Simulation summary

orthorhombic HfZr2Rh6Ga3 (Immm, no. 71), at 7.5 GPa
functional: SevenNet-0 (machine-learned potential)
remark: without LO-TO splitting
maximum zone-center phonon frequency (no LO-TO splitting): 203 cm-1

BaAg2NbS4 (I222)
functional: DFT-HSE06
remark: without LO-TO splitting
maximum zone-center phonon frequency (no LO-TO splitting): 396 cm-1

SnB2TiS6 (R-3), +1% biaxial strain in the (0001) plane
functional: DFT-r2SCAN
remark: without LO-TO splitting
maximum zone-center phonon frequency (no LO-TO splitting): 803 cm-1

orthorhombic CuInTe2 (copper indium telluride) (Pmn2_1, no. 31)
functional: PET-MAD-S 1.6 (machine-learned potential)
remark: without LO-TO splitting
maximum zone-center phonon frequency (no LO-TO splitting): 186 cm-1